DFT results

[rev-vdW-DF2] Mo₂VReTe₈ (Imm2): calculated band gap = 0.49 eV
[PBEsol] SrMoO₃ (Imma), +1.5% axial strain in the [001] direction: longest distance from Mo to its first shell of neighbours = 1.983 Å, mean transverse strain = -0.528 %
[DD-RSH-CAM] InPO₄ (P6₂22): calculated band gap = 8.11 eV; vs experimental value: InPO4 (Cmcm): band gap = 3.8 eV
[PET-OMAD-S (machine-learned potential)] Sc₄SbTe₄ (C2/m), -1% axial strain in the [001] direction: volume = 26.6 Å³/atom
[PBEsol] Mg₂HfIn (P4/mmm): calculated band gap = 0.00 eV
[PBEsol] CuAu-ordered Ga2PAs (P-4m2), -2% biaxial strain in the (001) plane: lattice constant a = 3.844 Å, lattice constant c = 5.643 Å, density = 4.885 g/cm³, mean distance to the nearest neighbour = 2.369 Å, shortest distance from As to its first shell of neighbours = 2.415 Å, longest distance from As to its first shell of neighbours = 2.415 Å
[PBEsol] Ca₂PdCuP₂ (P-6m2), under biaxial strain of -1% in the (0001) plane: volume = 18.5 Å³/atom
[r2SCAN] YNi₄B (P6/mmm), under biaxial strain of +1% in the (0001) plane: density of states within about 0.4 eV of the Fermi level = 0.575 states/eV per atom, energy relative to the unstrained cell = 2.301 meV/atom, mean in-plane stress, positive in tension = 3.123 GPa
[LDA] Hf₂Ag (Cmmm) (remark: doubtful: it includes the strain energy of another functional's geometry): formation energy = 0.06 eV/atom
[HSEsol] pyrite-type SiP₂: density of states within about 0.4 eV of the Fermi level = 0.083 states/eV per atom
[rVV10] C6H18B3Cl6N3Ge3 (R3c): shear modulus (Hill average) = 6.09 GPa, Young's modulus (Hill average) = 15.81 GPa, elastic constant C11 = 26.21 GPa, elastic constant C12 = 10.74 GPa, elastic constant C13 = 7.65 GPa
[PBEsol] C₄H₇I₂NO₂ (Cc): volume = 15.2 Å³/atom
[PBEsol] SnSi₃O₈ (Cmmm) (remark: without LO-TO splitting): highest zone-center phonon frequency = 893 cm-1
[vdW-DF3-opt2] ScAl₅As₅Se (P1): density of states within about 0.4 eV of the Fermi level = 0.208 states/eV per atom
[PBEsol] Nb₃Al (P4/mmm), +1.5% shear, axes [110] and [001] (remark: doubtful): mean Fermi velocity = 3.536 10⁵ m/s
[PBEsol] LaRu₂FeO₆ (R3), under biaxial strain of -2.4% in the (0001) plane: net magnetic moment = 0.30 μB/atom